Computed values

compound; system; theory; remark; result
monoclinic HfO2(-111) with hydroxyl coverages of 2.3 OH/nm² (terminal) and 2.3 OH/nm² (bridging); "reaction O-H* + Cu(dmap)2 → O-Cu(dmap)* + Hdmap (first ligand exchange; dmap = 1-dimethylamino-2-propoxo), 1.31 nm² slab cell"; rev-vdW-DF2//r2SCAN+rVV10; "r2SCAN+rVV10 missed its lab check on barriers; the path ends above the lowest product, and the step's own rise may be far lower"; overall barrier height, largest energy difference between any state and a later, higher one, counting desorption 1.76 eV
amorphous In2O3 with an amorphous HfO2 overlayer; "O atom (bonded to 1 H at 0.98 Å and 2 In at 2.15 to 2.18 Å; bonded to the added H; 5.6 Å into the amorphous In2O3 from the interface) at Al on In's site with added H (charge +3; 4.1 Å into the amorphous In2O3 from the interface) in a stack"; HSE06 ΔSCF; "atoms' shifts narrowly missed their lab check; one small model of the interface; includes a wider rearrangement of the stack"; O 1s XPS peak shift toward higher binding energy from the average position inside the amorphous In2O3 before the defect is introduced 2.17 eV
β-Si3N4 (0001) facet functionalized with NH2 at 6.0/nm² and NH at 6.0/nm²; "C atom (in a molecule with no bond to the surface; bonded to O and 3 C; C-O 1.43 Å, C-C 1.52 to 1.53 Å; one of 3 alike) of intact adsorbed Hf(OtBu)4, θ = 0.67 nm⁻²"; r2SCAN+rVV10; -; vertical offset Δz from the highest non-H atom of the pre-adsorption surface 3.3 Å
formation of neutral [Pd(C2O4)(H2O)2] plus H2O and H⁺ from the [Pd(C2HO4)(H2O)3]⁺ cation in water; ligand, in any protonation state: oxalate; LC-ωPBE-D3(BJ)/SMD//B3LYP-D4 with no outer waters and a literature proton hydration energy; "the same calculation in ωB97M-V/SMD missed its lab check; the method's mean absolute error on like measurements is 4.1 log units"; −log K_a at 25 °C -7.0